Relaxed structures from a DFT study of the reaction Si-H* + Ti(NMe2)4 → Si-NMe2* + TiH(NMe2)3 (ligand's swap with surface hydrogen) on Si(100)-(2×1), with one H on each dimer atom

They can include metastable forms, forms that only their symmetry keeps from distorting, and reference structures, such as a clean host or a free molecule. Many lattices were held, and may come from another functional. Learned potentials proposed many of the starting structures, and made any amorphous part.

A slab (2 C, 29 H, 1 N and 56 Si atoms), relaxed in r2SCAN+rVV10 with the first 32 atoms held:
88
Lattice="10.8715 0 0 0 10.8715 0 0 0 30" pbc="T T F"
H 0.806 0.806 6.005
H 6.239 0.804 6
H 1.912 1.912 6.005
H 7.35 1.914 6
H 3.524 3.524 6.005
H 8.957 3.522 6
H 4.63 4.63 6.005
H 10.068 4.632 6
H 0.804 6.239 6
H 6.242 6.242 6.005
H 7.348 7.348 6.005
H 1.914 7.35 6
H 3.522 8.957 6
H 8.959 8.959 6.005
H 4.632 10.068 6
H 10.066 10.066 6.005
Si 0 0 6.928
Si 5.436 0 6.928
Si 2.718 2.718 6.928
Si 8.154 2.718 6.928
Si 0 5.436 6.928
Si 5.436 5.436 6.928
Si 2.718 8.154 6.928
Si 8.154 8.154 6.928
Si 4.077 1.359 8.287
Si 9.513 1.359 8.287
Si 1.359 4.077 8.287
Si 6.795 4.077 8.287
Si 4.077 6.795 8.287
Si 9.513 6.795 8.287
Si 1.359 9.513 8.287
Si 6.795 9.513 8.287
Si 8.13 0.023 9.643
Si 5.46 2.693 9.642
Si 10.848 2.74 9.641
Si 8.176 5.415 9.642
Si 2.695 5.458 9.642
Si 0.022 8.13 9.641
Si 5.414 8.178 9.642
Si 2.741 10.849 9.641
Si 1.359 1.358 10.914
Si 4.078 4.074 10.914
Si 6.8 6.801 10.918
Si 9.51 9.509 10.915
Si 6.793 1.356 11.085
Si 9.508 4.073 11.079
Si 1.359 6.794 11.08
Si 4.08 9.516 11.079
Si 2.718 2.716 12.229
Si 5.439 5.435 12.224
Si 8.153 8.162 12.242
Si 0.001 10.865 12.225
Si 8.153 2.714 12.484
Si 10.869 5.43 12.474
Si 2.724 8.155 12.473
Si 5.44 10.866 12.488
Si 9.592 1.275 13.719
Si 4 1.433 13.723
Si 1.43 3.998 13.715
Si 6.716 4.153 13.722
Si 4.156 6.72 13.709
Si 9.44 6.862 13.718
Si 6.886 9.453 13.746
Si 1.289 9.585 13.712
Si 2.207 0.504 14.937
Si 0.507 2.208 14.936
Si 4.912 3.241 14.932
Si 3.214 4.941 14.924
Si 7.645 5.944 14.937
Si 5.942 7.647 14.931
Si 10.386 8.639 14.927
Si 8.706 10.367 14.987
H 8.062 1.99 16.171
H 2.582 0.124 16.332
H 0.126 2.586 16.33
H 5.263 2.897 16.341
H 2.844 5.317 16.321
H 8.018 5.567 16.334
H 5.547 7.997 16.328
H 10.79 8.256 16.314
N 8.431 10.841 16.628
C 7.812 1.245 16.933
H 6.714 1.171 16.988
H 8.617 8.886 17.387
C 8.156 9.842 17.648
H 7.076 9.675 17.779
H 8.172 1.619 17.9
H 8.567 10.163 18.613

A slab (2 C, 29 H, 1 N and 56 Si atoms), relaxed in r2SCAN+rVV10 with the first 32 atoms held:
88
Lattice="10.8715 0 0 0 10.8715 0 0 0 30" pbc="T T F"
H 0.806 0.806 6.006
H 6.239 0.804 6
H 1.912 1.912 6.006
H 7.35 1.914 6
H 3.524 3.524 6.006
H 8.957 3.522 6
H 4.63 4.63 6.006
H 10.068 4.632 6
H 0.804 6.239 6
H 6.242 6.242 6.006
H 7.348 7.348 6.006
H 1.914 7.35 6
H 3.522 8.957 6
H 8.959 8.959 6.006
H 4.632 10.068 6
H 10.066 10.066 6.006
Si 0 0 6.928
Si 5.436 0 6.928
Si 2.718 2.718 6.928
Si 8.154 2.718 6.928
Si 0 5.436 6.928
Si 5.436 5.436 6.928
Si 2.718 8.154 6.928
Si 8.154 8.154 6.928
Si 4.077 1.359 8.287
Si 9.513 1.359 8.287
Si 1.359 4.077 8.287
Si 6.795 4.077 8.287
Si 4.077 6.795 8.287
Si 9.513 6.795 8.287
Si 1.359 9.513 8.287
Si 6.795 9.513 8.287
Si 8.131 0.023 9.644
Si 5.461 2.694 9.643
Si 10.848 2.74 9.643
Si 8.177 5.413 9.641
Si 2.696 5.458 9.642
Si 0.024 8.131 9.642
Si 5.414 8.177 9.642
Si 2.74 10.849 9.643
Si 1.354 1.355 10.919
Si 4.078 4.075 10.915
Si 6.797 6.796 10.916
Si 9.514 9.513 10.916
Si 6.798 1.361 11.085
Si 9.508 4.073 11.08
Si 1.36 6.795 11.081
Si 4.08 9.516 11.08
Si 10.864 -0.001 12.24
Si 2.718 2.714 12.227
Si 5.439 5.434 12.23
Si 8.158 8.153 12.231
Si 5.44 0 12.484
Si 8.159 2.714 12.491
Si 10.869 5.43 12.474
Si 2.724 8.156 12.477
Si 9.573 1.265 13.744
Si 4.001 1.436 13.724
Si 1.432 3.998 13.712
Si 6.718 4.153 13.726
Si 4.157 6.722 13.717
Si 9.439 6.862 13.716
Si 6.876 9.435 13.725
Si 1.289 9.584 13.718
Si 2.208 0.506 14.939
Si 0.505 2.21 14.932
Si 4.911 3.241 14.935
Si 3.212 4.94 14.926
Si 7.648 5.943 14.941
Si 5.944 7.645 14.941
Si 10.385 8.64 14.93
Si 8.658 10.323 14.99
H 6.173 0.124 16.18
H 2.585 0.13 16.336
H 0.152 2.603 16.329
H 5.254 2.891 16.343
H 2.838 5.312 16.323
H 8.026 5.566 16.336
H 5.564 8.025 16.334
H 10.773 8.237 16.316
N 8.193 10.611 16.631
C 6.924 0.374 16.936
H 7.01 1.471 16.978
H 10.15 10.42 17.384
C 9.2 0.023 17.641
H 9.378 1.104 17.753
H 6.551 0.028 17.908
H 8.879 10.504 18.614

A slab (2 C, 29 H, 1 N and 56 Si atoms), relaxed in r2SCAN+rVV10 with the first 32 atoms held:
88
Lattice="10.8715 0 0 0 10.8715 0 0 0 30" pbc="T T F"
H 0.806 0.806 6.005
H 6.239 0.804 6
H 1.912 1.912 6.005
H 7.35 1.914 6
H 3.524 3.524 6.005
H 8.957 3.522 6
H 4.63 4.63 6.005
H 10.068 4.632 6
H 0.804 6.239 6
H 6.242 6.242 6.005
H 7.348 7.348 6.005
H 1.914 7.35 6
H 3.522 8.957 6
H 8.959 8.959 6.005
H 4.632 10.068 6
H 10.066 10.066 6.005
Si 0 0 6.928
Si 5.436 0 6.928
Si 2.718 2.718 6.928
Si 8.154 2.718 6.928
Si 0 5.436 6.928
Si 5.436 5.436 6.928
Si 2.718 8.154 6.928
Si 8.154 8.154 6.928
Si 4.077 1.359 8.287
Si 9.513 1.359 8.287
Si 1.359 4.077 8.287
Si 6.795 4.077 8.287
Si 4.077 6.795 8.287
Si 9.513 6.795 8.287
Si 1.359 9.513 8.287
Si 6.795 9.513 8.287
Si 8.13 0.023 9.643
Si 5.459 2.693 9.642
Si 10.848 2.741 9.641
Si 8.175 5.415 9.642
Si 2.695 5.458 9.642
Si 0.022 8.13 9.641
Si 5.414 8.178 9.642
Si 2.741 10.849 9.641
Si 1.359 1.359 10.914
Si 4.077 4.074 10.915
Si 6.799 6.801 10.919
Si 9.51 9.51 10.915
Si 6.793 1.357 11.084
Si 9.508 4.074 11.079
Si 1.359 6.794 11.08
Si 4.081 9.517 11.079
Si 2.718 2.716 12.231
Si 5.438 5.435 12.224
Si 8.152 8.162 12.241
Si 0 10.867 12.225
Si 8.152 2.714 12.484
Si 10.868 5.43 12.474
Si 2.723 8.156 12.472
Si 5.441 10.867 12.489
Si 9.59 1.276 13.719
Si 4 1.434 13.725
Si 1.428 3.998 13.716
Si 6.715 4.154 13.723
Si 4.155 6.721 13.709
Si 9.439 6.863 13.717
Si 6.886 9.453 13.745
Si 1.29 9.587 13.711
Si 2.206 0.505 14.939
Si 0.504 2.208 14.938
Si 4.91 3.243 14.933
Si 3.213 4.942 14.923
Si 7.645 5.946 14.938
Si 5.941 7.648 14.93
Si 10.387 8.639 14.926
Si 8.707 10.365 14.987
H 7.974 1.972 16.128
H 2.581 0.124 16.334
H 0.125 2.588 16.331
H 5.258 2.901 16.342
H 2.841 5.318 16.32
H 8.019 5.571 16.335
H 5.546 8 16.327
H 10.794 8.252 16.312
N 8.43 10.849 16.625
H 6.658 1.108 16.948
C 7.751 1.23 16.902
H 8.708 8.926 17.436
C 8.191 9.861 17.665
H 7.119 9.64 17.787
H 8.086 1.638 17.865
H 8.569 10.231 18.626

A free molecule (6 C, 19 H, 3 N and 1 Ti atoms), relaxed in r2SCAN+rVV10:
29
pbc="F F F"
H -0.08 -0.209 -2.368
Ti -0.02 -0.055 -0.622
C 2.703 -0.573 0.723
N 1.784 0.155 -0.115
C 2.376 1.312 -0.76
H 3.568 -0.941 0.15
H 3.094 0.063 1.531
H 2.201 -1.429 1.178
H 2.749 2.041 -0.024
H 1.635 1.822 -1.391
H 3.214 1.029 -1.413
C -0.056 -2.807 -0.339
N -0.748 -1.623 0.133
C -1.843 -1.912 1.022
H 0.765 -2.529 -1.014
H -0.725 -3.472 -0.903
H 0.375 -3.383 0.495
H -2.315 -0.985 1.356
H -2.609 -2.535 0.535
H -1.499 -2.458 1.914
C -2.4 1.337 -0.587
N -1.03 1.458 -0.128
C -0.757 2.697 0.554
H -2.549 0.378 -1.102
H -3.115 1.382 0.25
H -2.663 2.129 -1.303
H 0.287 2.732 0.874
H -0.951 3.567 -0.093
H -1.39 2.809 1.447
